Simulation summary

crystal  symmetry  case  theory  remark  result
Mg2Sc2Au2AgZn  P-4m2, tetragonal  neutral gold-on-zinc antisite (AuZn), relative to the pure elements, supercell of 32 atoms  r²SCAN+D3(BJ)  -  defect formation enthalpy ΔHf -0.9 eV
Na4InBr5  -  (100)-oriented slab, ~14 Å thick ({310} of the parent cubic lattice), outermost Na replaced by K  HISS  -  theoretical Eg 3.0 eV
Pd2Ni  I4/mmm, tetragonal  neutral hydrogen interstitial (H_{i}), in the palladium-rich limit, using a cell of 27 atoms  r2SCAN  doubtful: the cells may be in different spin or electronic states, so their differences needn't come from the stated change  defect formation enthalpy ΔHf -0.1 eV
(100) magnesium telluride surface  P42/mnm, tetragonal  7.8 Å thick  TASK  -  ionization energy 6.3 eV